{"compound": "As1 Ir1 Na1 O6", "space_group": "P3̄1c", "method": "DFT (r2SCAN)", "calculated minimum direct band gap [eV]": 0.47, "calculated fundamental gap including spin–orbit effects [eV]": 0.43}
{"compound": "Ag3 F12 Rb1 Zn4", "space_group": "Im3̄", "method": "hybrid DFT (HSE06)", "calculated minimum direct band gap [eV]": 3.84, "calculated fundamental gap including spin–orbit effects [eV]": 3.77}
{"compound": "K4 Nb2 O7", "space_group": "C2/m", "method": "hybrid DFT (HSE06)", "calculated minimum direct band gap [eV]": 5.53, "calculated fundamental gap including spin–orbit effects [eV]": 5.53}
{"compound": "Br1 Cd1 Cl3 K2", "space_group": "Immm", "method": "hybrid DFT (HSE06)", "calculated minimum direct band gap [eV]": 4.80, "calculated fundamental gap including spin–orbit effects [eV]": 4.18}
{"compound": "C₁₅H₁₇ClN₂O", "space_group": "P1̄", "method": "hybrid DFT (HSE06)", "calculated minimum direct band gap [eV]": 2.36, "calculated fundamental gap including spin–orbit effects [eV]": 2.34}
{"compound": "SrSiO3", "space_group": "Pm-3m", "method": "GW (G₀W₀@r2SCAN)", "calculated minimum direct band gap [eV]": 6.62, "QP renormalization factor Z_VBM": 0.81, "quasiparticle weight at the conduction band minimum": 0.85, "calculated fundamental gap including spin–orbit effects [eV]": 5.87, "calculated minimum direct band gap with spin-orbit coupling [eV]": 6.59}
{"compound": "CsAgBr2", "space_group": "Cmcm", "method": "hybrid DFT (HSE06)", "calculated minimum direct band gap [eV]": 3.79, "calculated fundamental gap including spin–orbit effects [eV]": 3.29}
{"compound": "C₁₀H₁₀BrNS", "space_group": "P1̄", "method": "r2SCAN+rVV10", "calculated minimum direct band gap [eV]": 2.64}
{"compound": "AmI3", "space_group": "Cmcm", "method": "hybrid DFT (HSE06)", "calculated minimum direct band gap [eV]": 0.64}
{"compound": "Fe1 O4 Se1", "space_group": "Pnma", "method": "hybrid DFT (HSE06)", "calculated minimum direct band gap [eV]": 2.74}
{"compound": "F4 La2 Se1", "space_group": "P4₂/mnm", "method": "hybrid DFT (HSE06)", "calculated minimum direct band gap [eV]": 4.56, "calculated fundamental gap including spin–orbit effects [eV]": 4.55}
{"compound": "Ca2CrTaO6", "space_group": "I4/m", "method": "hybrid DFT (HSE06)", "calculated minimum direct band gap [eV]": 4.39, "calculated fundamental gap including spin–orbit effects [eV]": 4.04}
{"compound": "K4Al3Si3O12Cl", "space_group": "P-43n", "method": "hybrid DFT (HSE06)", "calculated minimum direct band gap [eV]": 6.30, "calculated fundamental gap including spin–orbit effects [eV]": 6.30}
{"compound": "CuBr-IV", "space_group": "P4/nmm", "method": "hybrid DFT (HSE06)", "calculated minimum direct band gap [eV]": 2.52, "calculated fundamental gap including spin–orbit effects [eV]": 2.46, "expt.": "CuBr (zincblende, F-43m): band gap 2.98 eV, band gap 3.1 eV"}
{"compound": "CoP2O7", "space_group": "P-1", "method": "hybrid DFT (HSE06)", "calculated minimum direct band gap [eV]": 2.29}
{"compound": "Li4CrAsO6", "space_group": "C2", "method": "hybrid DFT (HSE06)", "calculated minimum direct band gap [eV]": 4.99}
{"compound": "F6 Fr2 Lu1 Rb1", "space_group": "Fm3̄m", "method": "hybrid DFT (HSE06)", "calculated minimum direct band gap [eV]": 7.79, "calculated fundamental gap including spin–orbit effects [eV]": 7.56, "calculated minimum direct band gap with spin-orbit coupling [eV]": 7.61}
{"compound": "C₆H₁₂O₂", "space_group": "P1̄", "method": "hybrid DFT (HSE06)", "calculated minimum direct band gap [eV]": 7.19, "calculated fundamental gap including spin–orbit effects [eV]": 7.12}
{"compound": "La2NiIrO6", "space_group": "P21/c", "method": "hybrid DFT (HSE06)", "calculated minimum direct band gap [eV]": 1.42}
{"compound": "S8 Sb3 Tl3 U1", "space_group": "R3̄m", "method": "r2SCAN+rVV10", "calculated minimum direct band gap [eV]": 0.49, "calculated fundamental gap including spin–orbit effects [eV]": 0.09}
{"compound": "KVAsI6", "space_group": "P312", "method": "hybrid DFT (HSE06)", "calculated minimum direct band gap [eV]": 2.60, "calculated fundamental gap including spin–orbit effects [eV]": 2.43}
{"compound": "Ge2 O7 Sr1 Zr1", "space_group": "C2", "method": "GW (G₀W₀@r2SCAN)", "calculated minimum direct band gap [eV]": 6.63, "QP renormalization factor Z_VBM": 0.78, "quasiparticle weight at the conduction band minimum": 0.84, "calculated fundamental gap including spin–orbit effects [eV]": 6.63, "calculated minimum direct band gap with spin-orbit coupling [eV]": 6.63}
{"compound": "Bi1 Cr2 O8 Y1", "space_group": "F222", "method": "hybrid DFT (HSE06)", "calculated minimum direct band gap [eV]": 1.70, "calculated fundamental gap including spin–orbit effects [eV]": 1.62}
{"compound": "Pt1 S1 Se1", "space_group": "P3m1", "method": "hybrid DFT (HSE06)", "calculated minimum direct band gap [eV]": 1.17, "calculated fundamental gap including spin–orbit effects [eV]": 0.59, "calculated minimum direct band gap with spin-orbit coupling [eV]": 1.20}